| Compound | Symmetry | System | Method | Remark | Surface energy γ [J/m^2] |
|---|---|---|---|---|---|
| Ca3InN | Pm-3m, no. 221 | (111) surface | DFT (r2SCAN) | - | 0.77 |
| Co2Sc2O3S2 | Imm2, no. 44 | (031) surface | DFT (r2SCAN) | perhaps lowered by a distortion | 0.70 |